Task: estimate the G0W0@ωB97X-D3(BJ)//ωB97X-D3(BJ) result for gaseous MoF5(NHtBu) (name: (tert-butylamido)pentafluoromolybdenum) (remark: not checked against measurements).
Answer: electron binding energy of occupied level 19, numbered downward from the highest with degenerate levels taken together 17.3 eV, electron binding energy of occupied level 20, numbered downward from the highest with degenerate levels taken together 18.0 eV, electron binding energy of occupied level 21, numbered downward from the highest with degenerate levels taken together 19.6 eV, electron binding energy of occupied level 22, numbered downward from the highest with degenerate levels taken together 23.2 eV, electron binding energy of occupied level 23, numbered downward from the highest with degenerate levels taken together 25.2 eV and electron binding energy of occupied level 24, numbered downward from the highest with degenerate levels taken together 28.6 eV

Q: What does rev-vdW-DF2 on r²SCAN+rVV10 geometries give for the reaction Hf-O + HCl → Hf-Cl + H-O of one molecule with one Hf-O bond in vitreous Hf2Si2O5N2 (at one 1.97 Å bond picked as typical, with the attacked Hf bonded to 4 O and 2 N, and the leaving O to 2 Hf at an angle of 132° to the bond) (remark: the same calculation in r2SCAN+rVV10 missed its lab check on reaction energies; a learned potential made the glass; other bonds change too; the search is unsure in glasses with a metal; the molecule falls apart with no barrier; the attacked bond doesn't fully break)?
A: The ΔE_rxn (vs. free molecule + empty glass, negative = favourable) is 0.41 eV.

Q: What does ωB97M-V/C-PCM//B3LYP-D4 give for the bond-cleaving attack of water, assisted by NH3, on the Si–O bond of the SiON cluster model Si(NH2)2(OH)-OSiH3 in the aqueous phase (3 further explicit waters, etchant at 1 mol/L, associative path) (remark: this method missed its lab check; probably overstates the barrier, as another protonated group would leave first)?
A: The Gibbs free energy barrier at 25 °C (largest rise from the reactants or any preceding minimum) is 72.7 kJ/mol and the decadic logarithm of the Eyring–Polanyi rate per bond in s⁻¹ at 25 °C with etchant at 1 mol dm⁻³ is 0.0.

Task: estimate the LDA on r²SCAN+rVV10 geometries result for an unsupported 6-cation-layer (001) slab cleaved from ferroelectric o-ZrO2 (Pca21) (polar axis c, 1×2 cell, with 2 × (OH⁻ added on the positive face and H⁺ added on the negative face), doped with 2 La for Zr and 1 O vacancy per 53 Å² cell, dopants in the outermost cation layer at the polarization's negative face) (remark: not checked against measurements).
Answer: La doping energy ΔE with uptake of La2O3 (hexagonal) and release of ZrO2 (monoclinic) -0.751 eV per La

Task: estimate the BEEF-vdW on rescaled rev-vdW-DF2 geometries result for outward diffusion of O at the W(100) surface (1.2 O atoms/nm², from its most stable site up to 2.15 Å deep to that on the surface) (remark: the same calculation in rev-vdW-DF2 missed its lab check).
Answer: overall classical barrier height (ZPE excluded) 0.60 eV

Q: What does optB88-vdW//rev-vdW-DF2 give for the elementary step CH3CHCH* + * → CH3CCH* + H* on Rh(100) (remark: not checked against measurements)?
A: The reaction energy for separately adsorbed reactants and products is -0.71 eV.

Task: estimate the r²SCAN on HSE06 geometries result for Mg on Al's site next to interstitial H in wurtzite AlN (space group P63mc) (charge -1, spin 1/2, about Cs symmetry, nucleus: H with 3 Al at 1.97 to 2.06 Å and 3 N at 2.07 to 2.14 Å, part of the defect and with the most spin) (remark: this charge is never the stable one).
Answer: ¹H Fermi contact coupling 1116 MHz, axial component b of the ¹H hyperfine tensor (with A∥ = a + 2b) 1.54 MHz and spin density integrated over the atom's Voronoi cell 0.511 electrons

Task: estimate the r²SCAN+rVV10 result for HfO2 (polar orthorhombic Pca2₁) doped with Tb on 6.25% of the cation sublattice and charge-balanced by vacancies on 1.56% of O sites (stress-free, one quasi-random Hf30Tb2O63 cell, uniform polarization reversal through the tetragonal structure) (remark: the tetragonal structure is distorted).
Answer: mean anion–cation relative displacement 0.537 Å and path-averaged effective charge of an anion -1.95 e

Task: estimate the r²SCAN + harmonic transition-state theory result for migration of the sulfur interstitial in zirconium silicide (ZrSi2) (space group Cmcm, orthorhombic) (at rest S takes a site of Si and pushes that atom out, in the fastest direction, along [100], under 1 bar of S2, as if the solution stayed dilute and no compound formed) (remark: not checked against measurements; one saddle of the network is mostly a move of host atoms, with an assumed prefactor).
Answer: log₁₀[Φ/(atoms m⁻¹ s⁻¹)] at 100 °C -32.3, log₁₀[Φ/(atoms m⁻¹ s⁻¹)] at 400 °C -10.2 and log₁₀[Φ/(atoms m⁻¹ s⁻¹)] at 800 °C 0.2

Q: What does HSE06-D3(BJ)//r²SCAN+rVV10 give for the ligand transfer F* + AlCl(CH3)2 → CH3* + AlFCl(CH3), which hands CH3 to a top Mg atom (originally bonded to 5 F) on MgF2(110) surface (1.58 nm² cell) (remark: not checked against measurements)?
A: The energy of adsorption before the reaction step (negative if bound) is -1.99 eV, the ΔE_rxn (separated reactants → adsorbed products, before desorption) is -0.68 eV and the ΔEr between separated reactants and separated products, surface in its lowest-lying structure found is 1.54 eV.

Q: What does r2SCAN meta-GGA give for Ag migration by the vacancy mechanism in Ru2Al3 (space group I4/mmm) (on Ru's site, paired with a vacancy of Ru) (remark: not checked against measurements)?
A: The impurity–vacancy binding energy (positive if attractive) is 0.26 eV.

Task: estimate the ωB97M-V/SMD//B3LYP-D4 result for the splitting of the Si–Br bond in Si(SiH3)3–Br (a cluster mimicking Si after halogen-based etching) on reaction with HF under aqueous conditions (6 further explicit waters, etchant at 1 mol/L, associative path) (remark: this method missed its lab check).
Answer: ΔG(INT) vs. separated reactants (adduct, 25 °C) -8.2 kJ/mol and free energy of the product complex with respect to the isolated reactants at 25 °C -24.4 kJ/mol

Q: What does PBE0-D3(BJ) on r²SCAN+rVV10 geometries give for the reaction Zn-O + H2 → Zn-H + H-O of one molecule with one Zn-O bond in vitreous Zn2SiO4 (at one 3.36 Å bond picked for a low transition state, with the attacked Zn bonded to 3 O, and the leaving O to 1 Si and 2 Zn at angles of 65°, 113° and 139° to the bond) (remark: the same calculation in r2SCAN+rVV10 missed its lab check on reaction energies; a learned potential made the glass; other bonds change too; the search is unsure in glasses with a metal; reducing the cations instead may be far more favourable; the attacked bond doesn't fully break; counted from a lower form of the glass)?
A: The ΔE_rxn (vs. free molecule + empty glass, negative = favourable) is -0.62 eV.

Task: estimate the DD-r²SCAN result for Ti on In's site next to a vacancy of In in bixbyite In2O3 (space group Ia-3) (on the In site with 6 O neighbours at a mean 2.18 Å and the In site with 6 O neighbours at a mean 2.19 Å, net spin 1 μB at charge +1 and 0 μB at charge 0) (remark: one charge is never the lowest (negative U); the host also self-traps holes; such barriers missed their lab check, and real ones can be far lower).
Answer: non-radiative hole-capture barrier by Marcus theory, starting from charge state 0 0.11 eV

Q: What does PBEsol on r²SCAN geometries give for solute Na atoms in AuAl2 intermetallic (space group Fm-3m, cubic) (rich limits set by the pure elements or spontaneous vacancies, ignoring other compounds) (remark: the same calculation in r2SCAN missed its lab check)?
A: The equilibrium activation energy Q for diffusion via Al vacancies in the Au-rich limit, measured from its lowest-energy site is 1.95 eV and the equilibrium activation energy Q for diffusion via Al vacancies in the Al-rich limit, measured from its lowest-energy site is 2.63 eV.

Q: What does r²SCAN+rVV10 give for the reaction AsH3(g) → AsH2* + H* (dissociative adsorption; AsH2 goes to the Si atom and H to the Ge atom) at the two atoms of one dimer (bare Si and bare Ge) on bare Si0.5Ge0.5(001)-2×1 surface, epitaxially strained to silicon (−2.0%) (2.36 nm² cell) (remark: one random arrangement of the alloy)?
A: The ΔE_ZPE of the intrinsic activation barrier (adsorbed state → TS) is -0.09 eV, the ZPE correction to the transition state energy, referenced to the separated reactants is -0.02 eV, the ZPE(adsorbed state before reaction) − ZPE(separated reactants) is 0.08 eV and the change in zero-point energy from the separated reactants to the product is 0.05 eV.